DFT results

| Crystal | Space group | System | Theory | Remark | Result |
|---|---|---|---|---|---|
| 4H-SiC | P63mc | vanadium (V, which isn't a vacancy) on Si's site next to a vacancy of Si, on the hexagonal site of Si and the quasi-cubic site of Si, net spin 1 μB at charge -2 and 0 μB at charge -3 | r2SCAN | the spin is unsure; may be a broken-symmetry spin state; such values missed their lab check | PL band width W(0 K) for hole capture by the -3 state 0.34 eV |
| A-type La$_2$O$_3$ | - | substitutional carbon impurity at the oxygen site, total magnetic moment 0 μB for q = +4 and 1 μB for q = +3, metastable configuration at q = +3 | HISS | it has rearranged away from the named sites; one charge is never the lowest (negative U); the host also self-traps holes; such values missed their lab check | PL band width W(0 K) for hole capture by the +3 state 0.60 eV |
| monoclinic HfO$_2$ | #14 | pair made of an oxygen vacancy defect and interstitial hydrogen, oxygen site having 3 hafnium neighbours, mean distance 2.08 Å, excess of spin-up over spin-down worth 0 μB at charge +3 and 1 μB at charge +2 | DD-r2SCAN | one charge is never the lowest (negative U); the pair isn't bound at some charges; the host also self-traps holes; such values missed their lab check | PL band width W(0 K) for hole capture by the +2 state 0.52 eV |